Computed values

CsVO$_3$ in Pbcm
functional: DFT (r2SCAN)
electronic permittivity by r2SCAN: 3.08

Ba2CeS4 in Pbam
functional: AMSET without the carriers' screening of phonons (r²SCAN's bands fitted to HSE06's, with spin-orbit coupling)
mobility of electrons at 900 K by AMSET: 0.0 cm²/(V s)
peak power factor with electrons at 900 K by AMSET: 0.5 μW/(cm K²)
Seebeck coefficient with 10¹⁹ electrons per cm³ at 900 K by AMSET: -609 μV/K
peak figure of merit with electrons at 900 K for an assumed lattice: 0.04
mobility of electrons at 900 K by AMSET along the second-best axis: 0.0 cm²/(V s)
rate at which polar phonons scatter electrons in the pure crystal at 900 K: 1617.8 per ps

Ni2Te in P63/mmc
functional: DFT (r2SCAN)
spin polarisation of the current, negative for the minority spin: 0.00 %
lowest plasma frequency of any direction: 5.61 eV
highest plasma frequency of any direction: 5.76 eV
resistivity times mean free path: 7.9 10⁻¹⁶ Ω m²
resistivity times mean free path, along the best axis: 7.4 10⁻¹⁶ Ω m²
resistivity times mean free path, along the worst axis: 8.2 10⁻¹⁶ Ω m²

Sc$_4$Zr$_5$ in P$\bar{6}$m2
functional: DFT (r2SCAN)
shear modulus: 50 GPa
Young's modulus: 123 GPa

KGaAl2SnP4 in P3m1
functional: r²SCAN+rVV10
shear modulus: 33 GPa
Young's modulus: 83 GPa

(NO2)B2F7 in C2/c
functional: r²SCAN+rVV10
volume: 12.6 Å³ per atom

SrNiH$_3$(21$\bar{3}$0) surface in P6$_3$/mmc, NM calculation
functional: DFT (r2SCAN)
work function: 2.45 eV

Ag$_3$VO$_4$(110) surface in I$\bar{4}$2m
functional: DFT (r2SCAN)
surface energy: 0.46 J/m²

marcasite-type RuTe$_2$ in Pnnm, temperature: 300
functional: derived from AMSET without the carriers' screening of phonons (r²SCAN's bands fitted to HSE06's, with spin-orbit coupling), and from the phonons' Boltzmann equation (r²SCAN)
peak figure of merit with electrons at 900 K for the lattice scaled from 300 K: 0.58

MgCd$_2$Te$_3$ in Cc
functional: r²SCAN+rVV10
density: 5.12 g/cm³
energy above competing phases: 2 meV/atom
cohesive energy: 2.68 eV/atom

V$_2$P$_2$O$_7$ in P2$_1$/c
functional: r²SCAN+U
largest atomic moment: 2.27 μB
magnetisation: 0.00 T
lead of parallel spins over the best other order: -19 meV per magnetic atom

Nb2VGe2 in P4/mbm
functional: DFT-PBEsol
formation energy: -0.43 eV per atom

TiNiGe half-Heusler
functional: DFT (r2SCAN)
density: 6.67 g/cm³
experiment: TiNiGe (NiTiSi type, Pnma): density = 7.11 g/cm³ (293 K, X-ray density, X-ray diffraction)

BaWO$_4$ in I4$_1$/amd
functional: DFT (r2SCAN)
net magnetic moment: 0.00 μB per atom

RbMoO3 in Pm-3m
functional: DFT (r2SCAN)
shear modulus: 135 GPa
Young's modulus: 331 GPa

AgAuSiSe$_3$ in Cc, temperature: 600, bands: hse06, carriers: electrons, doping: 19
functional: derived from AMSET without the carriers' screening of phonons (r²SCAN's bands fitted to HSE06's, with spin-orbit coupling), and from the phonons' Boltzmann equation (r²SCAN+rVV10)
peak figure of merit with electrons at 600 K for the lattice scaled from 300 K: 1.42

Ta$_3$N$_4$ in I4/mmm
functional: r²SCAN+rVV10
formation energy: -1.30 eV per atom

LaFeGe$_2$O$_7$ in P2$_1$/c
functional: DFT (r2SCAN)
quadrupole splitting of ⁵⁷Fe: 0.85 mm/s

CuMg$_2$AlTe$_4$ in I$\bar{4}$2m
functional: hybrid DFT (HSE06)
calculated band gap: 2.53 eV

HfH$_3$ in Pm$\bar{3}$n
functional: DFT (r2SCAN)
formation energy: -0.32 eV per atom

ZrCl$_2$ in P6$_3$/mmc
functional: r²SCAN+D4
calculated band gap: 1.01 eV

Hg$_3$S$_2$O$_7$ in P1
functional: r²SCAN+D4
calculated least direct gap: 2.94 eV
calculated band gap with spin-orbit coupling: 2.84 eV

CuMg2ScTe4 in I-42m, element: Cu
functional: r²SCAN+rVV10, harmonic
lowest optical phonon at Γ (negative if imaginary) by r2SCAN: 52 cm⁻¹
highest phonon at Γ without the LO shift by r2SCAN: 269 cm⁻¹
lowest phonon among the waves that double the cell (negative if imaginary) by r2SCAN: 31 cm⁻¹
most imaginary phonon (negative, or 0 if there is none) by r2SCAN: 0 cm⁻¹
top of the phonon spectrum by r2SCAN: 292 cm⁻¹
mean phonon frequency by r2SCAN: 144 cm⁻¹

Re$_3$CoOs in Amm2
functional: DFT (r2SCAN)
formation energy: 0.00 eV per atom

ZnAlReN$_4$ in I$\bar{4}$
functional: hybrid DFT (HSE06)
formation energy: -0.25 eV per atom

LiCa7Y2BiS4F16 in I4mm
functional: DFT (r2SCAN)
electronic permittivity by r2SCAN: 4.80

Co$_4$PtGa$_5$ in R$\bar{3}$m
functional: Meep, on r²SCAN
contrast of the mask's dense lines: 95.3 %
mask's difference in best focus between two pitches: 5.9 nm

CaLaNiN2 in Pnma
functional: DFT (r2SCAN)
volume: 16.4 Å³ per atom

Li$_3$Ti$_4$PdPt$_3$In$_3$Sn in Cm
functional: HSE06 with spin-orbit coupling
excess of the least direct gap over the band gap by HSE06 with spin-orbit coupling: 0.10 eV
narrowing of HSE06's band gap by spin-orbit coupling: 0.02 eV

Ca$_3$Y$_3$Bi$_2$Se$_4$ in P$\bar{3}$m1
functional: rev-vdW-DF2
formation energy: -1.67 eV per atom

ZnGeTeO$_6$ in P312
functional: r²SCAN, Reuss's bound at 300 K
Reuss bulk modulus at 300 K by r2SCAN: 135.4 GPa

PbYBiZrO$_6$ in Pc
functional: r²SCAN+rVV10
formation energy: -2.68 eV per atom